First-principles data

formula; space group; case; theory; adsorption energy of S by r2SCAN [eV]
TaLaSi₃; #194; (213̄0)-oriented surface, slab: large; r2SCAN meta-GGA; -1.98
AlOs₃U₂; #166; (0001)-oriented surface, slab: large; r2SCAN meta-GGA; -2.87
D019 GaFe₃; -; (0001)-oriented surface, slab: large; r2SCAN meta-GGA; -2.01
C15 Ni₂La; -; -; r2SCAN meta-GGA; -3.44